scalar-relativistic Hartree-Fock gives an isolated C⁰–In⁰ atom pair (energy: CM frame, scattering: classical, potential: repulsive part, state: lowest found) (remark: not checked against measurements) a momentum-transfer cross section (at 100 eV) of 2.74 Å², a momentum-transfer cross section (at 300 eV) of 1.55 Å², a momentum-transfer cross section (at 1000 eV) of 0.749 Å² and a momentum-transfer cross section (at 3000 eV) of 0.326 Å².
scalar-relativistic r2SCAN gives an isolated S⁰–Hf⁰ atom pair (energy: CM frame, scattering: classical, potential: repulsive part, state: lowest found) (remark: not checked against measurements) a momentum-transfer cross section (at 100 eV) of 4.02 Å², a momentum-transfer cross section (at 300 eV) of 2.49 Å², a momentum-transfer cross section (at 1000 eV) of 1.30 Å² and a momentum-transfer cross section (at 3000 eV) of 0.672 Å².
scalar-relativistic CCSD(T) predicts that an isolated Ar⁰–Rh⁰ atom pair (energy: CM frame, scattering: classical, potential: repulsive part, state: lowest found) (remark: not checked against measurements; less sure, as one determinant describes the pair poorly) has a momentum-transfer cross section (at 100 eV) of 3.85 Å², a momentum-transfer cross section (at 300 eV) of 2.39 Å², a momentum-transfer cross section (at 1000 eV) of 1.29 Å² and a momentum-transfer cross section (at 3000 eV) of 0.629 Å².
scalar-relativistic PBE0 predicts that an isolated Nb⁰–Ir⁰ atom pair (energy: CM frame, scattering: classical, potential: repulsive part, state: lowest found) (remark: not checked against measurements) has a momentum-transfer cross section (at 100 eV) of 4.78 Å², a momentum-transfer cross section (at 300 eV) of 3.27 Å², a momentum-transfer cross section (at 1000 eV) of 1.95 Å² and a momentum-transfer cross section (at 3000 eV) of 1.09 Å².